La6WO12 (space group R-3, #148) by r²SCAN → per cent change in a-axis length for a unit-cell volume change of 1 per cent 0.33, linear strain along c (%) per 1% increase in volume 0.35
Mg2VO4 (space group I41/amd, #141) by r²SCAN+U → per cent change in a-axis length for a unit-cell volume change of 1 per cent 0.35, linear strain along c (%) per 1% increase in volume 0.30
BaVO3 (space group P1, #1) by r²SCAN+U → per cent change in a-axis length for a unit-cell volume change of 1 per cent 0.34, Δb/b (%) per 1% ΔV/V 0.31, linear strain along c (%) per 1% increase in volume 0.34
BaIrIn4 (space group Pmma, #51) by r²SCAN → per cent change in a-axis length for a unit-cell volume change of 1 per cent 0.33, Δb/b (%) per 1% ΔV/V 0.17, linear strain along c (%) per 1% increase in volume 0.50
Cr2As (space group P4/nmm, #129) by r²SCAN → per cent change in a-axis length for a unit-cell volume change of 1 per cent 0.38, linear strain along c (%) per 1% increase in volume 0.24
Ag6MnF12 (space group R-3) by r²SCAN+U → per cent change in a-axis length for a unit-cell volume change of 1 per cent 0.35, linear strain along c (%) per 1% increase in volume 0.30
monoclinic Cr3Se4 (space group C2/m, #12) by r²SCAN → per cent change in a-axis length for a unit-cell volume change of 1 per cent 0.42, Δb/b (%) per 1% ΔV/V 0.27, linear strain along c (%) per 1% increase in volume 0.32
NaAlSi2O6 jadeite by r²SCAN → per cent change in a-axis length for a unit-cell volume change of 1 per cent 0.40, Δb/b (%) per 1% ΔV/V 0.33, linear strain along c (%) per 1% increase in volume 0.35
Ba4LaTiNb3O15 (space group P3m1, #156) by r²SCAN → per cent change in a-axis length for a unit-cell volume change of 1 per cent 0.27, linear strain along c (%) per 1% increase in volume 0.45
chalcopyrite copper aluminum ditelluride by r²SCAN+rVV10 → per cent change in a-axis length for a unit-cell volume change of 1 per cent 0.34, linear strain along c (%) per 1% increase in volume 0.32
La3Pd4Ge4 (space group Immm, #71) by r²SCAN → per cent change in a-axis length for a unit-cell volume change of 1 per cent 0.59, Δb/b (%) per 1% ΔV/V 0.26, linear strain along c (%) per 1% increase in volume 0.14
Zr2NiP (space group P21/m) by r²SCAN → per cent change in a-axis length for a unit-cell volume change of 1 per cent 0.31, Δb/b (%) per 1% ΔV/V 0.31, linear strain along c (%) per 1% increase in volume 0.36
BiCu3S4 (space group I-42m, #121) by r²SCAN → per cent change in a-axis length for a unit-cell volume change of 1 per cent 0.32, linear strain along c (%) per 1% increase in volume 0.37
Ba3NiRu2O9 (space group P63/mmc) by r²SCAN+U → per cent change in a-axis length for a unit-cell volume change of 1 per cent 0.34, linear strain along c (%) per 1% increase in volume 0.32
Cu2MgSiS4 (space group I-42m, #121) by r²SCAN → per cent change in a-axis length for a unit-cell volume change of 1 per cent 0.29, linear strain along c (%) per 1% increase in volume 0.43
HoSI (space group Pmmn, #59) by r²SCAN+rVV10 → per cent change in a-axis length for a unit-cell volume change of 1 per cent 0.10, Δb/b (%) per 1% ΔV/V 0.02, linear strain along c (%) per 1% increase in volume 0.88